First-principles data

orthorhombic ordered Si0.5Ge0.5SSe (Imma, no. 74)
functional: SOGGA
remark: doubtful
mean high-frequency relative permittivity: 5.693
orientationally averaged refractive index in the long-wavelength limit: 2.386

tetragonal Cu2ZnZrSe4 (I-42m, no. 121), shear strain of +3% between the [001] and [100] directions
functional: PBEsol
remark: doubtful
mean high-frequency relative permittivity: 10.59
orientationally averaged refractive index in the long-wavelength limit: 3.253

rhombohedral KSbTe2 (R3m, no. 160)
functional: PBEsol
remark: doubtful
mean high-frequency relative permittivity: 13.65
lattice thermal conductivity (κxx + κyy + κzz)/3 at 300 K: 1.533 W m⁻¹ K⁻¹
in-plane (⊥ c) lattice thermal conductivity at 300 K: 1.758 W m⁻¹ K⁻¹
c-axis component of the lattice thermal conductivity tensor at 300 K: 1.083 W m⁻¹ K⁻¹
orientation-averaged phonon thermal conductivity at 300 K for isotopically pure material: 1.544 W m⁻¹ K⁻¹
orientationally averaged refractive index in the long-wavelength limit: 3.695

ZrGeO4 (I41md)
functional: PBEsol
mean high-frequency relative permittivity: 5.055
orientationally averaged refractive index in the long-wavelength limit: 2.248

orthorhombic Zn2InPN4 (Pmn2_1, no. 31)
functional: PBEsol
mean high-frequency relative permittivity: 5.917
orientationally averaged refractive index in the long-wavelength limit: 2.433

cubic ordered Ba0.5Sr0.5Ga2O4 (F-43m, no. 216)
functional: PBEsol
mean high-frequency relative permittivity: 4.386
orientationally averaged refractive index in the long-wavelength limit: 2.094
extraordinary minus ordinary refractive index: 0.000

tetragonal K2CaCdP2 (P-4m2, no. 115)
functional: PBEsol
remark: doubtful
mean high-frequency relative permittivity: 7.105
lattice thermal conductivity (κxx + κyy + κzz)/3 at 300 K: 1.892 W m⁻¹ K⁻¹
in-plane (⊥ c) lattice thermal conductivity at 300 K: 2.209 W m⁻¹ K⁻¹
c-axis component of the lattice thermal conductivity tensor at 300 K: 1.257 W m⁻¹ K⁻¹
orientation-averaged phonon thermal conductivity at 300 K for isotopically pure material: 1.908 W m⁻¹ K⁻¹
orientationally averaged refractive index in the long-wavelength limit: 2.665

tetragonal rubidium aluminate (I-42d, no. 122)
functional: r²SCAN
mean high-frequency relative permittivity: 2.708
orientationally averaged refractive index in the long-wavelength limit: 1.646
extraordinary minus ordinary refractive index: -0.007